Simulation summary

PET-MAD-S 1.6 (machine-learned potential) gives ordered InP<sub>0.5</sub>Sb<sub>0.5</sub> (Ima2) a formation energy of -0.2 eV/atom. PET-OMAD-S (machine-learned potential) predicts that Y<sub>2</sub>Pt<sub>2</sub>In<sub>3</sub> (C2/m) has a formation energy of -0.8 eV/atom.